Relaxed structures from a DFT study of Hf at the coincidence interface of Ru(0001) with Ti-terminated TiN(111)

They can include metastable forms and reference structures, such as a clean host or a free molecule. Learned potentials proposed many of the starting structures, and made any amorphous part.

A periodic cell (HfN39Ru95Ti52), relaxed in r2SCAN with the first 42 atoms held:
187
Lattice="10.8172 0 0 -5.4086 9.368 0 5.4086 -3.1227 22.3658" pbc="T T T"
N 11.245 -1.65 18.346
N 12.058 1.209 18.323
N 4.123 1.935 18.346
N 9.988 3.342 18.346
N 8.332 -2.351 18.398
N 14.12 -0.964 18.357
N 6.186 -0.238 18.398
N 9.146 0.509 18.357
N 7.038 2.648 18.37
N 2.091 4.081 18.357
N 4.997 4.837 18.37
N 7.913 5.509 18.37
N 0.021 6.216 18.398
Ti 4.906 -1.505 19.528
Ti 7.875 -0.608 19.528
Ti 10.822 0.037 19.503
Ti 2.873 0.724 19.503
Ti 5.772 1.468 19.542
Ti 11.661 2.865 19.503
Ti 6.649 4.332 19.535
Ti 9.567 5.004 19.542
Ti 1.758 5.74 19.528
Ti 4.608 6.523 19.542
Ti 12.869 -2.195 19.551
Ti 8.705 2.208 19.551
Ti 3.782 3.613 19.551
Ru 5.323 3.512 21.736
Ru 8.022 3.593 21.736
Ru 6.603 5.89 21.736
Ru 10.685 -1.152 21.754
Ru 13.416 -1.059 21.762
Ru 3.972 1.2 21.754
Ru 6.758 1.179 21.762
Ru 9.415 1.167 21.762
Ru 12.058 1.209 21.77
Ru 2.526 3.518 21.762
Ru 10.7 3.578 21.754
Ru 3.865 5.813 21.762
Ru 9.325 6.002 21.762
Ru 8.022 -1.197 21.864
Ru 5.342 -1.083 21.864
Ru 1.175 5.907 21.864
Ru 5.273 0.411 1.525
Ru 7.974 0.441 1.532
Ru 3.949 2.766 1.547
Ru 6.635 2.771 1.515
Ru -0.088 5.112 1.532
Ru 2.608 5.134 1.523
Ru 5.296 5.127 1.515
Ru 8.007 5.11 1.521
Ru -1.462 7.43 1.532
Ru 1.237 7.459 1.508
Ru 3.932 7.489 1.532
Ru 2.587 0.404 1.578
Ru 10.676 0.449 1.587
Ru 1.264 2.788 1.578
Ru 9.355 2.787 1.551
Ru 6.636 7.456 1.551
Ru 3.946 -0.366 3.649
Ru 6.631 -0.358 3.631
Ru 5.294 1.988 3.642
Ru 7.991 2.011 3.631
Ru -1.466 4.348 3.646
Ru 3.944 4.338 3.639
Ru 6.642 4.338 3.639
Ru 1.247 4.356 3.65
Ru -2.825 6.675 3.646
Ru -0.109 6.681 3.647
Ru 2.574 6.684 3.627
Ru 5.29 6.677 3.63
Ru 1.231 -0.361 3.656
Ru 9.326 -0.343 3.673
Ru -0.125 2.02 3.657
Ru 2.6 1.995 3.667
Ru 2.587 0.428 5.782
Ru 5.29 0.434 5.812
Ru 7.965 0.466 5.767
Ru 10.703 0.46 5.759
Ru 1.235 2.793 5.783
Ru 3.955 2.78 5.809
Ru 6.646 2.79 5.81
Ru 9.335 2.796 5.814
Ru -0.122 5.133 5.816
Ru 2.591 5.124 5.81
Ru 5.291 5.117 5.81
Ru 7.982 5.125 5.815
Ru 3.928 7.434 5.768
Ru -1.482 7.457 5.817
Ru 1.238 7.472 5.823
Ru 6.617 7.457 5.817
Ru 12.057 -0.351 7.884
Ru 3.923 -0.342 7.907
Ru 6.604 -0.341 7.949
Ru 2.593 1.986 7.873
Ru 5.312 1.997 7.925
Ru 7.994 2.064 7.938
Ru 10.708 2.069 7.893
Ru 1.241 4.348 7.91
Ru 3.941 4.323 7.926
Ru 9.336 4.375 7.933
Ru 2.552 6.638 7.944
Ru 5.29 6.633 7.937
Ru -0.133 6.698 7.941
Ru 7.958 6.695 7.935
Hf 9.332 -0.349 8.006
Ru 6.632 4.341 7.959
Ru 2.532 0.408 9.969
Ru 1.306 2.787 9.965
Ru 5.257 0.379 10.06
Ru 10.7 0.562 10.101
Ru 3.954 2.681 10.064
Ru 6.674 2.8 10.094
Ru 9.406 2.871 10.075
Ru 2.584 5.089 10.074
Ru 5.259 5.08 10.097
Ru -0.065 5.17 10.074
Ru 7.958 5.175 10.096
Ru -1.503 7.487 10.077
Ru 1.23 7.486 10.07
Ru 6.512 7.51 10.072
Ru 7.918 0.504 10.204
Ru 3.877 7.456 10.193
Ti 5.023 -1.443 12.328
Ti 10.824 -0.114 12.34
Ti 2.991 0.784 12.306
Ti 5.855 1.478 12.287
Ti 8.714 2.133 12.317
Ti 0.728 2.909 12.308
Ti 3.74 3.653 12.296
Ti 6.657 4.328 12.301
Ti 9.522 5.045 12.283
Ti 1.643 5.792 12.332
Ti 4.587 6.446 12.303
Ti 7.529 7.192 12.289
Ti 7.909 -0.753 12.356
N 12.529 -0.476 13.444
N 2.466 2.435 13.435
N 9.567 -1.225 13.517
N 4.598 0.251 13.474
N 7.472 0.943 13.509
N 10.385 1.638 13.461
N 5.392 3.146 13.465
N 8.303 3.824 13.472
N 0.395 4.573 13.477
N 3.308 5.311 13.498
N 6.267 6.008 13.472
N -1.64 6.722 13.488
N 1.244 7.447 13.518
Ti 12.066 1.203 14.641
Ti 11.246 -1.685 14.684
Ti 3.335 -0.957 14.666
Ti 6.226 -0.241 14.687
Ti 9.148 0.483 14.69
Ti 4.154 1.934 14.67
Ti 7.051 2.638 14.684
Ti 9.975 3.361 14.678
Ti 2.072 4.087 14.668
Ti 4.989 4.822 14.681
Ti 7.919 5.52 14.678
Ti 0.002 6.238 14.685
Ti 2.908 6.975 14.698
N 12.907 -2.162 15.915
N 4.989 -1.442 15.938
N 7.894 -0.715 15.945
N 10.819 0.002 15.908
N 2.91 0.728 15.9
N 5.808 1.45 15.926
N 8.722 2.162 15.918
N 11.642 2.884 15.901
N 3.737 3.617 15.912
N 6.652 4.33 15.921
N 9.566 5.038 15.927
N 1.659 5.769 15.941
N 4.581 6.494 15.931
Ti 6.649 -1.915 17.203
Ti 9.565 -1.191 17.173
Ti 12.486 -0.472 17.154
Ti 4.564 0.246 17.169
Ti 7.47 0.968 17.167
Ti 10.393 1.678 17.156
Ti 2.483 2.417 17.154
Ti 5.385 3.137 17.16
Ti 8.316 3.83 17.159
Ti 0.413 4.567 17.17
Ti 3.329 5.299 17.164
Ti 6.25 6.02 17.159
Ti 9.152 6.721 17.163

A periodic cell (HfN39Ru95Ti52), relaxed in r2SCAN with the first 42 atoms held:
187
Lattice="10.8172 0 0 -5.4086 9.368 0 5.4086 -3.1227 22.3658" pbc="T T T"
N 11.245 -1.65 18.346
N 12.058 1.209 18.323
N 4.123 1.935 18.346
N 9.988 3.342 18.346
N 8.332 -2.351 18.398
N 14.12 -0.964 18.357
N 6.186 -0.238 18.398
N 9.146 0.509 18.357
N 7.038 2.648 18.37
N 2.091 4.081 18.357
N 4.997 4.837 18.37
N 7.913 5.509 18.37
N 0.021 6.216 18.398
Ti 4.906 -1.505 19.528
Ti 7.875 -0.608 19.528
Ti 10.822 0.037 19.503
Ti 2.873 0.724 19.503
Ti 5.772 1.468 19.542
Ti 11.661 2.865 19.503
Ti 6.649 4.332 19.535
Ti 9.567 5.004 19.542
Ti 1.758 5.74 19.528
Ti 4.608 6.523 19.542
Ti 12.869 -2.195 19.551
Ti 8.705 2.208 19.551
Ti 3.782 3.613 19.551
Ru 5.323 3.512 21.736
Ru 8.022 3.593 21.736
Ru 6.603 5.89 21.736
Ru 10.685 -1.152 21.754
Ru 13.416 -1.059 21.762
Ru 3.972 1.2 21.754
Ru 6.758 1.179 21.762
Ru 9.415 1.167 21.762
Ru 12.058 1.209 21.77
Ru 2.526 3.518 21.762
Ru 10.7 3.578 21.754
Ru 3.865 5.813 21.762
Ru 9.325 6.002 21.762
Ru 8.022 -1.197 21.864
Ru 5.342 -1.083 21.864
Ru 1.175 5.907 21.864
Ru 5.268 0.41 1.525
Ru 7.962 0.44 1.524
Ru 3.94 2.768 1.543
Ru 6.627 2.77 1.519
Ru 9.345 2.786 1.544
Ru -0.095 5.112 1.532
Ru 2.599 5.136 1.532
Ru 5.286 5.128 1.516
Ru 7.999 5.108 1.518
Ru -1.471 7.432 1.534
Ru 1.227 7.458 1.505
Ru 3.923 7.485 1.534
Ru 2.574 0.404 1.586
Ru 10.672 0.448 1.587
Ru 1.254 2.787 1.585
Ru 6.623 7.457 1.552
Ru 3.937 -0.374 3.634
Ru 6.62 -0.352 3.644
Ru 9.3 -0.352 3.639
Ru 5.283 1.987 3.64
Ru 7.969 2 3.64
Ru -1.481 4.348 3.642
Ru 3.929 4.342 3.641
Ru 6.625 4.334 3.642
Ru -2.829 6.672 3.633
Ru -0.129 6.68 3.649
Ru 2.568 6.689 3.646
Ru 5.251 6.678 3.636
Ru 1.207 -0.354 3.687
Ru -0.136 2.02 3.656
Ru 2.579 2.002 3.655
Ru 1.231 4.353 3.656
Ru 10.63 0.454 5.748
Ru 2.584 0.445 5.751
Ru 5.263 0.433 5.813
Ru 7.958 0.443 5.815
Ru 1.21 2.778 5.795
Ru 3.928 2.779 5.801
Ru 6.616 2.787 5.819
Ru 9.311 2.801 5.801
Ru -0.151 5.131 5.813
Ru 2.571 5.124 5.814
Ru 5.263 5.118 5.813
Ru 7.96 5.125 5.81
Ru 6.601 7.425 5.765
Ru -1.516 7.466 5.827
Ru 1.205 7.465 5.82
Ru 3.91 7.468 5.827
Ru 3.92 -0.347 7.927
Ru 6.594 -0.33 7.94
Ru 9.251 -0.345 7.944
Ru 2.576 2.025 7.881
Ru 5.268 1.993 7.93
Ru 7.974 2.023 7.926
Ru 10.647 2.065 7.901
Ru 1.205 4.348 7.903
Ru 3.914 4.315 7.928
Ru 9.293 4.372 7.921
Ru -0.173 6.697 7.939
Ru 2.544 6.675 7.943
Ru 7.954 6.661 7.936
Hf 11.977 -0.346 7.961
Ru 6.601 4.35 7.959
Ru 5.202 6.625 7.952
Ru 1.237 2.779 9.955
Ru 2.422 0.398 10.099
Ru 5.221 0.378 10.076
Ru 7.891 0.457 10.06
Ru 10.497 0.595 10.113
Ru 3.913 2.68 10.067
Ru 6.638 2.788 10.096
Ru 9.361 2.902 10.067
Ru 2.536 5.092 10.075
Ru 5.219 5.057 10.103
Ru -0.1 5.167 10.065
Ru 7.912 5.169 10.106
Ru -1.552 7.476 10.082
Ru 1.183 7.482 10.063
Ru 3.822 7.501 10.084
Ru 6.479 7.458 10.185
Ti 5.031 -1.437 12.332
Ti 7.927 -0.753 12.334
Ti 10.912 -0.116 12.319
Ti 3.032 0.784 12.315
Ti 5.865 1.481 12.289
Ti 8.724 2.115 12.292
Ti 0.762 2.898 12.311
Ti 3.761 3.658 12.299
Ti 6.674 4.324 12.304
Ti 9.534 5.043 12.289
Ti 1.655 5.797 12.323
Ti 4.613 6.453 12.297
Ti 7.541 7.191 12.313
N 2.49 2.436 13.44
N 9.595 -1.215 13.485
N 12.562 -0.476 13.482
N 4.618 0.248 13.499
N 7.492 0.937 13.488
N 10.409 1.636 13.451
N 5.407 3.145 13.469
N 8.322 3.813 13.466
N 0.406 4.572 13.471
N 3.326 5.316 13.49
N 6.276 6.005 13.472
N -1.622 6.72 13.496
N 1.262 7.453 13.509
Ti 11.253 -1.688 14.691
Ti 3.357 -0.961 14.682
Ti 6.251 -0.239 14.684
Ti 9.17 0.479 14.668
Ti 12.086 1.208 14.654
Ti 4.173 1.937 14.679
Ti 7.07 2.632 14.675
Ti 9.986 3.357 14.674
Ti 2.085 4.095 14.665
Ti 5.001 4.823 14.684
Ti 7.928 5.516 14.685
Ti 0.019 6.239 14.684
Ti 2.921 6.978 14.687
N 12.916 -2.165 15.92
N 5.003 -1.442 15.941
N 7.908 -0.715 15.938
N 10.827 0.003 15.906
N 2.92 0.729 15.907
N 5.822 1.449 15.927
N 8.733 2.158 15.912
N 11.651 2.886 15.9
N 3.745 3.619 15.914
N 6.66 4.326 15.92
N 9.576 5.037 15.924
N 1.671 5.772 15.937
N 4.588 6.496 15.928
Ti 6.654 -1.916 17.2
Ti 9.568 -1.189 17.169
Ti 12.49 -0.472 17.155
Ti 4.569 0.246 17.17
Ti 7.476 0.969 17.164
Ti 10.396 1.677 17.154
Ti 2.487 2.418 17.156
Ti 5.392 3.137 17.159
Ti 8.32 3.83 17.157
Ti 0.418 4.565 17.168
Ti 3.334 5.301 17.162
Ti 6.255 6.02 17.163
Ti 9.157 6.717 17.167

A periodic cell (HfN39Ru95Ti52), relaxed in r2SCAN with the first 42 atoms held:
187
Lattice="10.8172 0 0 -5.4086 9.368 0 5.4086 -3.1227 22.3658" pbc="T T T"
N 11.245 -1.65 18.346
N 12.058 1.209 18.323
N 4.123 1.935 18.346
N 9.988 3.342 18.346
N 8.332 -2.351 18.398
N 14.12 -0.964 18.357
N 6.186 -0.238 18.398
N 9.146 0.509 18.357
N 7.038 2.648 18.37
N 2.091 4.081 18.357
N 4.997 4.837 18.37
N 7.913 5.509 18.37
N 0.021 6.216 18.398
Ti 4.906 -1.505 19.528
Ti 7.875 -0.608 19.528
Ti 10.822 0.037 19.503
Ti 2.873 0.724 19.503
Ti 5.772 1.468 19.542
Ti 11.661 2.865 19.503
Ti 6.649 4.332 19.535
Ti 9.567 5.004 19.542
Ti 1.758 5.74 19.528
Ti 4.608 6.523 19.542
Ti 12.869 -2.195 19.551
Ti 8.705 2.208 19.551
Ti 3.782 3.613 19.551
Ru 5.323 3.512 21.736
Ru 8.022 3.593 21.736
Ru 6.603 5.89 21.736
Ru 10.685 -1.152 21.754
Ru 13.416 -1.059 21.762
Ru 3.972 1.2 21.754
Ru 6.758 1.179 21.762
Ru 9.415 1.167 21.762
Ru 12.058 1.209 21.77
Ru 2.526 3.518 21.762
Ru 10.7 3.578 21.754
Ru 3.865 5.813 21.762
Ru 9.325 6.002 21.762
Ru 8.022 -1.197 21.864
Ru 5.342 -1.083 21.864
Ru 1.175 5.907 21.864
Ru 5.281 0.406 1.528
Ru 7.979 0.437 1.538
Ru 3.955 2.762 1.545
Ru 6.642 2.765 1.517
Ru 9.361 2.781 1.544
Ru -0.079 5.106 1.528
Ru 2.616 5.132 1.527
Ru 5.301 5.124 1.517
Ru 8.014 5.105 1.516
Ru -1.455 7.426 1.523
Ru 1.244 7.453 1.498
Ru 3.938 7.481 1.526
Ru 6.641 7.452 1.543
Ru 2.593 0.401 1.579
Ru 10.688 0.446 1.582
Ru 1.27 2.782 1.582
Ru 3.957 -0.374 3.642
Ru 6.65 -0.361 3.637
Ru 9.34 -0.351 3.645
Ru 5.309 1.978 3.638
Ru 8.002 1.996 3.642
Ru -1.451 4.343 3.635
Ru 3.955 4.333 3.639
Ru 6.652 4.334 3.632
Ru -2.811 6.665 3.634
Ru -0.099 6.668 3.635
Ru 2.597 6.678 3.642
Ru 5.294 6.67 3.637
Ru 1.241 -0.363 3.662
Ru -0.107 2.004 3.665
Ru 2.613 1.987 3.666
Ru 1.263 4.347 3.651
Ru 2.607 0.418 5.78
Ru 5.304 0.436 5.793
Ru 8.005 0.435 5.813
Ru 10.714 0.447 5.772
Ru 1.257 2.775 5.795
Ru 3.979 2.765 5.814
Ru 6.649 2.779 5.792
Ru 9.373 2.792 5.782
Ru -0.104 5.117 5.812
Ru 2.616 5.116 5.822
Ru 5.307 5.103 5.813
Ru 8.003 5.113 5.804
Ru -1.462 7.438 5.802
Ru 1.255 7.439 5.787
Ru 3.945 7.436 5.792
Ru 6.649 7.435 5.796
Ru 3.957 -0.37 7.883
Ru 6.645 -0.378 7.878
Ru 9.394 -0.363 7.859
Ru 12.054 -0.364 7.855
Ru 2.633 1.97 7.875
Ru 5.348 1.97 7.941
Ru 8.036 2.04 7.883
Ru 10.708 2.013 7.899
Ru 1.266 4.332 7.908
Ru 3.968 4.303 7.93
Ru 6.66 4.329 7.939
Ru 9.359 4.352 7.921
Ru -0.105 6.676 7.923
Ru 5.292 6.657 7.917
Ru 7.985 6.673 7.923
Ru 2.603 6.678 7.955
Ru 2.592 0.371 9.939
Hf 8.037 0.511 10.002
Ru 10.797 0.507 9.997
Ru 1.328 2.762 9.962
Ru 5.252 0.346 10.091
Ru 3.995 2.653 10.07
Ru 6.665 2.821 10.118
Ru 9.498 2.908 10.1
Ru -0.024 5.149 10.059
Ru 2.614 5.105 10.073
Ru 5.293 5.089 10.093
Ru 7.989 5.142 10.086
Ru 1.231 7.399 10.073
Ru 3.922 7.434 10.084
Ru -1.46 7.451 10.058
Ru 6.546 7.499 10.054
Ti 5.011 -1.426 12.336
Ti 10.786 -0.095 12.32
Ti 2.968 0.795 12.298
Ti 5.826 1.502 12.298
Ti 8.696 2.178 12.347
Ti 0.716 2.918 12.308
Ti 3.723 3.657 12.293
Ti 6.646 4.341 12.318
Ti 9.518 5.065 12.287
Ti 1.629 5.787 12.34
Ti 4.587 6.442 12.307
Ti 7.521 7.198 12.286
Ti 7.882 -0.783 12.43
N 12.503 -0.468 13.431
N 2.452 2.441 13.438
N 9.554 -1.229 13.51
N 4.576 0.263 13.483
N 7.453 0.945 13.509
N 10.37 1.648 13.46
N 5.379 3.157 13.476
N 8.299 3.841 13.484
N 0.384 4.579 13.483
N 3.304 5.312 13.501
N 6.259 6.018 13.474
N -1.65 6.733 13.492
N 1.229 7.447 13.532
Ti 12.05 1.206 14.639
Ti 11.228 -1.677 14.676
Ti 3.318 -0.954 14.665
Ti 6.211 -0.228 14.699
Ti 9.134 0.487 14.693
Ti 4.137 1.939 14.672
Ti 7.044 2.634 14.684
Ti 9.97 3.369 14.684
Ti 2.065 4.09 14.67
Ti 4.98 4.826 14.688
Ti 7.911 5.53 14.682
Ti -0.004 6.246 14.689
Ti 2.9 6.97 14.71
N 12.898 -2.156 15.916
N 4.979 -1.437 15.941
N 7.887 -0.713 15.949
N 10.812 0.006 15.906
N 2.899 0.732 15.9
N 5.8 1.455 15.93
N 8.716 2.165 15.922
N 11.637 2.886 15.903
N 3.73 3.62 15.915
N 6.647 4.333 15.922
N 9.56 5.044 15.931
N 1.653 5.769 15.945
N 4.577 6.497 15.933
Ti 6.647 -1.913 17.205
Ti 9.563 -1.188 17.174
Ti 12.483 -0.47 17.153
Ti 4.558 0.247 17.171
Ti 7.468 0.971 17.172
Ti 10.39 1.679 17.156
Ti 2.479 2.418 17.155
Ti 5.381 3.139 17.162
Ti 8.311 3.832 17.16
Ti 0.412 4.568 17.171
Ti 3.327 5.3 17.168
Ti 6.248 6.023 17.162
Ti 9.15 6.723 17.166

A slab (HfN39Ru95Ti52, net moment 8.2 μB), relaxed in r2SCAN with the first 42 atoms held:
187
Lattice="10.8172 0 0 -5.4086 9.368 0 0 0 33.02" pbc="T T F"
N 9.146 0.509 12.517
N 1.241 1.209 12.483
N 4.123 1.935 12.506
N 7.038 2.648 12.53
N -0.829 3.342 12.506
N 2.091 4.081 12.517
N 4.997 4.837 12.53
N -2.904 5.509 12.53
N 5.836 7.718 12.506
N -2.106 8.404 12.517
N 0.021 6.216 12.559
N 2.923 7.017 12.559
N 0.777 9.129 12.559
Ti 0.005 0.037 13.664
Ti 2.873 0.724 13.664
Ti 5.772 1.468 13.702
Ti 8.705 2.208 13.712
Ti 0.844 2.865 13.664
Ti 3.782 3.613 13.712
Ti 6.649 4.331 13.696
Ti -1.25 5.003 13.702
Ti 1.758 5.74 13.688
Ti 4.608 6.523 13.702
Ti -3.357 7.173 13.712
Ti -0.503 7.863 13.688
Ti 2.466 8.76 13.688
Ru 1.241 1.209 15.93
Ru 3.972 1.2 15.915
Ru 6.758 1.179 15.923
Ru 9.415 1.167 15.922
Ru 2.525 3.518 15.922
Ru 5.323 3.512 15.897
Ru -0.117 3.578 15.915
Ru 8.022 3.593 15.897
Ru 3.865 5.813 15.923
Ru 6.602 5.89 15.897
Ru -1.492 6.002 15.923
Ru 5.276 8.216 15.915
Ru -2.811 8.309 15.922
Ru 1.175 5.907 16.024
Ru 2.613 8.171 16.024
Ru -0.067 8.285 16.024
Ti 10.809 0.005 6.503
Ti 2.908 0.73 6.503
Ti 5.819 1.448 6.502
Ti 8.728 2.169 6.502
Ti 0.822 2.892 6.503
Ti 3.737 3.613 6.502
Ti 6.649 4.332 6.5
Ti -1.256 5.054 6.502
Ti 1.656 5.774 6.507
Ti 4.568 6.492 6.502
Ti -3.335 7.213 6.502
Ti -0.422 7.935 6.507
Ti 2.488 8.654 6.507
N 4.569 0.247 7.622
N 7.478 0.968 7.622
N -0.425 1.689 7.617
N 2.49 2.412 7.617
N 5.4 3.132 7.618
N 8.313 3.849 7.618
N 0.41 4.572 7.622
N 3.322 5.296 7.622
N 6.236 6.013 7.618
N -1.669 6.731 7.622
N 1.241 7.454 7.625
N 4.153 8.175 7.622
N -3.75 8.894 7.617
Ti 9.142 0.492 8.828
Ti 1.241 1.209 8.82
Ti 4.154 1.928 8.829
Ti 7.062 2.649 8.828
Ti -0.838 3.372 8.829
Ti 2.078 4.093 8.828
Ti 4.987 4.816 8.828
Ti -2.917 5.53 8.828
Ti -0.003 6.252 8.836
Ti 2.905 6.978 8.836
Ti 5.816 7.695 8.829
Ti -2.088 8.41 8.828
Ti 0.822 9.133 8.836
N 10.809 0.006 10.068
N 2.907 0.728 10.068
N 5.812 1.45 10.081
N 8.722 2.166 10.074
N 0.824 2.892 10.068
N 3.738 3.619 10.074
N 6.649 4.332 10.078
N -1.254 5.047 10.08
N 1.66 5.777 10.089
N 4.573 6.498 10.081
N -3.329 7.209 10.074
N -0.421 7.93 10.089
N 2.484 8.656 10.089
Ti 4.563 0.242 11.334
Ti 7.467 0.97 11.333
Ti -0.428 1.68 11.322
Ti 2.483 2.419 11.323
Ti 5.387 3.138 11.325
Ti 8.314 3.834 11.324
Ti 0.416 4.57 11.335
Ti 3.329 5.304 11.332
Ti 6.246 6.021 11.324
Ti -1.666 6.72 11.332
Ti 4.151 8.183 11.334
Ti -3.742 8.895 11.322
Ti 1.241 7.454 11.361
Ru -0.113 2.002 18.045
Ru 2.602 1.982 18.043
Ru 6.649 4.331 18.03
Ru -4.182 9.008 18.043
Ru 5.324 1.982 18.056
Ru 8.02 2.01 18.056
Ru 1.228 4.331 18.071
Ru 3.949 4.305 18.053
Ru -1.476 4.359 18.055
Ru 2.587 6.648 18.111
Ru -2.842 6.681 18.073
Ru -0.135 6.691 18.111
Ru 5.275 6.652 18.056
Ru -1.46 9.024 18.072
Ru 1.263 9.025 18.111
Ru 3.95 9.006 18.073
Ru 1.236 1.208 20.153
Ru 3.95 1.214 20.166
Ru 6.66 1.221 20.179
Ru 9.357 1.212 20.171
Ru -0.123 3.549 20.166
Ru 2.592 3.542 20.166
Ru 5.302 3.544 20.162
Ru 8 3.557 20.176
Ru -1.483 5.895 20.176
Ru 1.232 5.888 20.192
Ru 3.948 5.877 20.172
Ru 6.642 5.888 20.166
Ru -2.824 8.238 20.167
Ru -0.114 8.244 20.205
Ru 2.601 8.231 20.199
Ru 5.3 8.227 20.178
Ru -0.115 1.989 22.324
Ru 2.588 1.988 22.321
Ru 5.296 1.988 22.329
Ru 8.002 1.994 22.341
Ru -1.471 4.332 22.324
Ru 1.237 4.327 22.322
Ru 3.941 4.327 22.324
Ru 6.651 4.33 22.312
Ru -0.119 6.678 22.324
Ru 2.591 6.675 22.33
Ru 5.294 6.678 22.324
Ru -4.175 9.014 22.321
Ru -1.467 9.014 22.321
Ru 1.237 9.017 22.342
Ru 3.949 9.015 22.339
Ru -2.822 6.677 22.356
Ru 5.294 3.549 24.45
Ru 3.941 5.89 24.449
Ru 1.237 1.211 24.452
Ru 3.943 1.21 24.452
Ru 6.647 1.209 24.472
Ru 9.351 1.207 24.473
Ru -0.114 3.547 24.452
Ru 2.589 3.55 24.459
Ru 7.997 3.562 24.487
Ru -1.473 5.895 24.464
Ru 1.24 5.891 24.454
Ru 6.652 5.893 24.464
Ru -2.817 8.229 24.468
Ru -0.125 8.23 24.491
Ru 2.592 8.235 24.477
Ru 5.305 8.228 24.49
Ru -0.118 1.986 26.515
Ru 2.592 1.968 26.496
Ru 5.301 1.988 26.516
Ru 7.999 2.019 26.529
Ru -1.429 4.253 26.529
Ru 1.217 4.343 26.496
Ru 3.964 4.342 26.497
Ru 6.608 4.255 26.529
Ru -0.028 6.68 26.529
Ru 2.59 6.675 26.514
Ru 5.211 6.675 26.529
Ru 1.217 9.001 26.528
Ru 3.969 9 26.528
Ru -4.214 9.087 26.529
Ru -1.417 9.088 26.529
Hf -2.82 6.672 26.815
